hybrid DFT (HSE06) predicts that a MgCdS<sub>2</sub>(0 1 0) slab in Cm (thickness t = 4.1 Å) has a calculated band gap of 3.84 eV.
Measurements on Ta2Ge (phase not stated) find a band gap of 0 eV (a metal, no gap). HISS predicts that Ta<sub>2</sub>Ge in I4/mcm has a calculated band gap of 0.00 eV.
hybrid DFT (HSE06) gives PbHg<sub>3</sub>Se<sub>4</sub> in I-42m a calculated band gap of 1.25 eV.
HISS predicts that MoCu<sub>4</sub> in I4/mmm has a calculated band gap of 0.00 eV.
HSEsol predicts that EuCdPb in P6<sub>3</sub>mc has a calculated band gap of 0.00 eV.
DFT (PBEsol) predicts that a Nb<sub>2</sub>Co<sub>3</sub>Zn<sub>2</sub>(11-20) slab in R-3m (thickness t = 10.5 Å) has a calculated band gap of 0.00 eV.
hybrid DFT (HSE06) gives Ca<sub>6</sub>SnSiO<sub>2</sub> in I4/mmm a calculated band gap of 0.45 eV.
hybrid DFT (HSE06) predicts that a SrHgPb(11-20) slab in P6<sub>3</sub>mc (thickness t = 10.0 Å) has a calculated band gap of 0.20 eV.
hybrid DFT (HSE06) predicts that the (110) surface of HfTiPdCu in P4mm (6.8 Å film) has a calculated band gap of 0.00 eV.
hybrid DFT (HSE06) predicts that Cu4ZnHgGe2Se6Te2 in Amm2 has a calculated band gap of 0.29 eV.
DFT (r2SCAN) gives a MgZn<sub>2</sub>SSe<sub>2</sub>(1 0 0) slab in I-4m2 (thickness t = 4.0 Å) a calculated band gap of 3.11 eV.
HSE06+D3 predicts that a 2D sheet of Li<sub>2</sub>H<sub>6</sub>PtO<sub>6</sub> in P-3 (2 monolayers) has a calculated band gap of 4.79 eV.
hybrid DFT (HSE06) gives a (110)-oriented slab of Ta<sub>3</sub>MnRu<sub>2</sub> (about 9 Å thick, with iron in place of the outermost manganese) a calculated band gap of 0.00 eV.
rVV10 gives a 2D sheet of MgSnGe<sub>2</sub>O<sub>6</sub> in R3 (2 monolayers) a calculated band gap of 2.73 eV.
HSE03 predicts that a Zr<sub>5</sub>Fe<sub>4</sub>Rh(1 1 0) slab in P4/mmm (thickness t = 8.9 Å) has a calculated band gap of 0.00 eV.
PBEsol+DMFT predicts that a Mn<sub>2</sub>IrSi(1 1 0) slab in F-43m (thickness t = 8.1 Å) has a calculated band gap of 0.00 eV.
hybrid DFT (HSE06) predicts that the (110) surface of MnAuAg in I4mm (11.7 Å film) has a calculated band gap of 0.00 eV.
hybrid DFT (HSE06) gives La<sub>3</sub>Bi<sub>2</sub>S in P-3m1 a calculated band gap of 0.00 eV.
hybrid DFT (HSE06) gives a (0001)-oriented slab of Zr<sub>3</sub>In (about 10 Å thick, with lead in place of the outermost indium) a calculated band gap of 0.00 eV.
HISS gives an YHf<sub>2</sub>Zr<sub>3</sub>N<sub>6</sub>(1 0 0) slab in C2/m (thickness t = 6.9 Å) a calculated band gap of 0.00 eV.
HISS+SOC gives Hg2Zn3S4Se in I-4m2 a calculated band gap of 2.02 eV.
hybrid DFT (HSE06) predicts that a TaWCo<sub>4</sub>(10-10) slab in P6<sub>3</sub>mc (thickness t = 4.0 Å) has a calculated band gap of 0.00 eV.
HSEsol gives a NbCoAl(0 1 0) slab in Pnma (thickness t = 7.7 Å) a calculated band gap of 0.00 eV.
hybrid DFT (HSE06) predicts that the (110) surface of Pb4SSe2Te in P4/mmm (12.3 Å film) has a calculated band gap of 1.23 eV.
BEEF-vdW predicts that Zn<sub>4</sub>SeTe<sub>3</sub> in Cm has a calculated band gap of 0.71 eV.
HSE12 gives a MoRh<sub>4</sub>(1 1 0) slab in I4/m (thickness t = 12.8 Å) a calculated band gap of 0.00 eV.
DFT (r2SCAN) gives a Ti<sub>2</sub>Mo<sub>3</sub>(11-20) slab in R-3m (thickness t = 11.0 Å) a calculated band gap of 0.00 eV.
DFT (PBEsol) gives MgAg<sub>2</sub>SnSe<sub>4</sub> in C2 a calculated band gap of 0.19 eV.
rVV10 predicts that a sheet of HfPtSe2Te2 in Cm (2 layers) has a calculated band gap of 0.00 eV.
r²SCAN+rVV10 predicts that In<sub>2</sub>BiSe in Fddd has a calculated band gap of 0.00 eV.
hybrid DFT (HSE06) gives a BaSr<sub>3</sub>S<sub>4</sub>(1 1 0) slab in P4/mmm (thickness t = 9.1 Å) a calculated band gap of 3.36 eV.
DFT (r2SCAN) predicts that calcite-type ScBO<sub>3</sub> has a calculated band gap of 4.81 eV.